| crystal | space group | system | functional | remark | result |
|---|---|---|---|---|---|
| SiMe2(NMe2)2 adsorbed on amorphous SiO2 with 4.1 F per nm² | - | adsorbed without dissociation, 0.69/nm² | r2SCAN+rVV10 | one small patch, and a learned potential made the glass; the surface is metastable, as it has a lower form | closest nonbonded contact between adsorbate H and surface O 2.54 Å; largest adsorption-induced change in Si-N bond length 0.013 Å |
| TiRuGe | Ima2 | r2SCAN structure, axes c < a < b | r²SCAN | - | average Fermi velocity 2.54 ×10⁵ m/s |
| P21/c monoclinic phase of Hf0.5Zr0.5O2 with In dopants at 18.8% of cation sites and charge-neutralizing O vacancies at 4.69% of sites | - | cell and ions relaxed to zero stress, single Hf13Zr13In6O61 SQS cell | HSE06 on r2SCAN+rVV10 geometries | not checked against measurements | computed bandgap (counting any defect levels) 5.03 eV |
| reaction NbO(NH2)3⁺(g) → Nb(NH2)3⁺(g) + O(g) | - | - | ωB97M-V//ωB97X-D3(BJ) | not checked against measurements | dissociation energy at 0 K 4.82 eV |